Computed values

the (210) HgCd$_4$S$_5$ surface (I$\bar{4}$, no. 82) was studied in r2SCAN+rVV10, where its ionization potential equals 6.1 eV.
Within r²SCAN, the (0001) beta-Zr$_2$N$_2$S surface is found to have an ionization potential of 6.8 eV.
Within r²SCAN, the (110) surface of RbAuO2 (Cmcm) is found to have an ionization potential of 3.7 eV.
the (010) Ga$_2$Si$_2$O$_7$ surface (P$\bar{1}$, no. 2) was studied in r²SCAN, where its ionization potential equals 8.6 eV.
the (100) beta-Sr$_2$GeN$_2$ surface was studied in r2SCAN+rVV10, where its ionization potential equals 2.9 eV.
the (120) CdAl$_4$Sb$_4$S surface (I$\bar{4}$, no. 82) was studied in r2SCAN+rVV10, where its ionization potential equals 4.9 eV.
A (0001)-oriented surface of rucklidgeite (PbBi$_2$Te$_4$) was studied in r2SCAN+rVV10, where its ionization potential equals 5.7 eV.
the (130) SrCaMgAs$_2$ surface (Cmc2$_1$, no. 36) was studied in r2SCAN+rVV10, where its ionization potential equals 3.3 eV.
Within r²SCAN, the (10$\bar{1}$0) ScAl$_2$F$_9$ surface (P$\bar{3}$m1, no. 164) is found to have an ionization potential of 10.7 eV.
the (0001) Li$_8$PtO$_6$ surface (R$\bar{3}$, no. 148) was studied in r²SCAN, where its ionization potential equals 3.3 eV.
the (010) CuMnGaS$_3$ surface (Cm, no. 8) was studied in r²SCAN, where its ionization potential equals 5.5 eV.
Within r²SCAN, the (211) Ni$_7$O$_8$ surface (Fm$\bar{3}$m, no. 225) is found to have an ionization potential of 5.1 eV.
Within r²SCAN, the (01$\bar{1}$1) trigonal Y$_2$O$_2$S surface is found to have an ionization potential of 5.4 eV.
the (102) Zn$_3$MnS$_4$ surface (I$\bar{4}$2m, no. 121) was studied in r²SCAN, where its ionization potential equals 6.0 eV.
Within r2SCAN+U, a (100)-oriented surface of BiNiO(AsO$_4$) (P$\bar{1}$, no. 2) is found to have an ionization potential of 5.9 eV.
The (0001) surface of ilmenite-type LiAsO3 (R-3) was studied in r²SCAN, where its ionization potential equals 6.7 eV.